DFT results

Task: estimate the r²SCAN result for Cr substituting for Mo in cubic perovskite BaMoO3 [Pm-3m] (1 in 8) (remark: doubtful: the run may have ended in a false, metastable or unconverged electronic or spin state).
Answer: spin polarisation near the Fermi level -2.42 % and net spin moment of the cell 4.543 μB

Task: estimate the rev-vdW-DF2 result for a sheet of rhombohedral Ga2SeS [#160] (3-layer stack).
Answer: electron effective mass 0.17 electron masses

Task: estimate the r²SCAN result for the neutral Cr vacancy in trigonal CrInBaF6 [#156] (periodic cell with 54 atoms).
Answer: mean outward shift of the defect site's first shell of neighbours 0.200 Å and largest shift of a host atom 0.901 Å

Q: What does rSCAN give for the neutral H vacancy (site 1 of 2) in α-CaB2H8 [#70] (periodic cell with 44 atoms)?
A: The net spin moment of the cell is 1 μB and the largest spin moment on one atom is 0.131 μB.

Task: estimate the HSEsol result for the (001) facet of monoclinic Hf3N4 [#12] (16.2 Å slab).
Answer: ionization energy 5.9 eV

Q: What does optB88-vdW give for a Hg-on-In substitution in tetragonal AlInScY [#99] (site fraction 1/8)?
A: The density of states within about 0.4 eV of the Fermi level is 0.654 states/eV per atom.

Task: estimate the vdW-DF3-opt1 result for a neutral C interstitial in W3GaAl3Ge2 [C2] (27-atom cell).
Answer: density of states within about 0.4 eV of the Fermi level 0.386 states/eV per atom

Q: What does r2SCAN+SOC give for an As-on-Si substitution (next to 2 C) in tetragonal Si4C [#141] (site fraction 1/40)?
A: The density of states within about 0.4 eV of the Fermi level is 0.127 states/eV per atom.

Q: What does HSE give for the neutral Si vacancy in tetragonal Pd2CaGeSi [#129] (40-atom cell, chemical potentials of the pure elements) (remark: doubtful: it includes the strain energy of another functional's geometry)?
A: The formation energy is 1.3 eV.

Q: What does r2SCAN+D3(BJ) give for the (100) surface of SnGeO4 [I41md] (9.8 Å film) (remark: doubtful: the cell isn't fully relaxed)?
A: The calculated smallest direct gap is 1.413 eV.

Task: estimate the PET-OMat-S+D3(BJ) (machine-learned potential) result for monoclinic Bi2Sb2STe5 [#10] (remark: without LO-TO splitting).
Answer: highest zone-center phonon 167 cm⁻¹

Q: What does LDA give for a Sc-on-Nb substitution in C40 NbSi2 [#180] (doped with 11.1% scandium)?
A: The density of states within about 0.4 eV of the Fermi level is 0.297 states/eV per atom.

Q: What does PET-MAD-S 1.6 (machine-learned potential) give for monoclinic WP4 [#15]?
A: The formation energy is -0.3 eV per atom.

Q: What does r²SCAN give for the (10-10) facet of rhombohedral LiSbF6 [#148] (4.5 Å slab)?
A: The ionization energy is 7.7 eV.

Q: What does MACE-MPA-0 (machine-learned potential) give for tetragonal CdAlIn6Mg8 [#139]?
A: The shear modulus (Hill average) is 13.33 GPa, the Young's modulus (Hill average) is 36.03 GPa, the highest zone-centre vibration of the computed cell is 207.2 cm⁻¹, the energy of mixing from Mg4In3Cd and Mg4In3Al in the P4/mmm structure is 3.802 meV/atom, the Poisson's ratio (Hill average) is 0.351 and the longitudinal speed of sound in a polycrystal is 3.534 km/s.

Q: What does HSE give for the (100) surface of SrCu2SiS4 [I-42m] (15.3 Å film)?
A: The electron affinity is 3.1 eV.